Computed values

1. dissociation step *SiH₃SiH → *SiH₃ + *SiH on the (111) facet of NiSi terminated by both Ni and Si: r²SCAN+rVV10//rev-vdW-DF2 (remark: not checked against measurements) reaction energy E_rxn, non-interacting separate adsorbates -1.26 eV
2. bare Ru(0001), reaction HfI4 → HfI3* + I* at a full inhibitor layer of (dimethylamino)trimethylsilane (bound by SiMe3(NMe2) → SiC5H14N* + ½ H2; 1.9 per nm²), 1.57 nm² cell: optB88-vdW//r²SCAN+rVV10 (remark: not checked against measurements; other bonds change too; the inhibitors move aside, over an unknown barrier) ΔE, separated reactants → adsorbed products -2.93 eV
3. reaction RuI* → Ru* + I* on Ru/Si-terminated CsCl-type RuSi(110): RPBE//rev-vdW-DF2 (remark: this method puts whole depositions too far uphill) reaction energy E_rxn, non-interacting separate adsorbates 0.33 eV
4. *CH₃NH → *CH₂NH + *H over Mo(110): rev-vdW-DF2 (remark: not checked against measurements) reaction energy E_rxn, non-interacting separate adsorbates -0.61 eV
5. amorphous SiO₂ with 4.1×10¹⁴ OH/cm², reaction Hthd → thd* + H* (by O-H scission, opening one of the surface's Si-O bonds; Hthd = 2,2,6,6-tetramethyl-3,5-heptanedione (enol)), slab cell with a surface area of 1.45 nm²: ωB97M-V//r²SCAN+rVV10 (remark: not checked against measurements; one patch of a glass that a learned potential made; the slab has a lower form) ΔEr for forming the adsorbed products from the non-interacting reactants, with the surface annealed -0.75 eV
6. amorphous Al₂O₃ with 7.2×10¹⁴ OH/cm², reaction OctPO3H2 → C8H18O3P* + H* (by O-H scission; OctPO3H2 = octylphosphonic acid), slab cell with a surface area of 2.22 nm²: rev-vdW-DF2//r²SCAN+rVV10 (remark: not checked against measurements; one patch of a glass that a learned potential made; other bonds change too; the slab has a lower form) ΔEr for forming the adsorbed products from the non-interacting reactants, with the surface annealed -2.49 eV
7. the reaction cyclo[BBB]* → BBB* on Rh(111): optB88-vdW//rev-vdW-DF2 (remark: not checked against measurements) reaction energy E_rxn, non-interacting separate adsorbates -0.94 eV
8. a-Si₃N₄ surface bearing 4.3 NH₂ groups and 4.3 NH groups per nm², reaction N-H* + Mo(NtBu)2(NMe2)2 → N-Mo(NtBu)2(NMe2)* + HNMe2 (Mo(NtBu)2(NMe2)2 = bis(tert-butylimido)bis(dimethylamido)molybdenum) at a full inhibitor layer of acetic acid (bound by AcOH + NH2* → C2H3O2* + NH3; 4.3 per nm²), slab cell with a surface area of 1.16 nm²: r²SCAN+rVV10 (remark: not checked against measurements; its edge-sharing tetrahedra may be unusually reactive; one patch of a glass that a learned potential made; the slab has a lower form) ΔE, separated reactants → adsorbed products 0.91 eV, ΔEr for non-interacting reactants going to non-interacting products 0.27 eV
9. BN* + * → B* + N* on Al/Sc-terminated Al₃Sc(111), with * a surface site: optB88-vdW//rev-vdW-DF2 (remark: not checked against measurements; the surface itself rearranges; an adsorbed atom has sunk below the surface) reaction energy E_rxn, non-interacting separate adsorbates 0.43 eV
10. reaction Cu(hfac)* + O* → Cu(CF3C(O)CC(CF3)O)* + OH* on Cu(111), hfac: hexafluoroacetylacetonate: RPBE//rev-vdW-DF2 (remark: this method puts whole depositions too far uphill) reaction energy E_rxn, non-interacting separate adsorbates 1.03 eV
11. the reaction CHNH* → CNH* + H* on Si-terminated TiSi(210) (axes b < c < a): RPBE//rev-vdW-DF2 (remark: not checked against measurements) reaction energy E_rxn, non-interacting separate adsorbates 0.55 eV
12. NH₂NH(a) → NH₂(a) + NH(a) on the tungsten (110) surface: r²SCAN+rVV10//rev-vdW-DF2 (remark: not checked against measurements) reaction energy E_rxn, non-interacting separate adsorbates -2.59 eV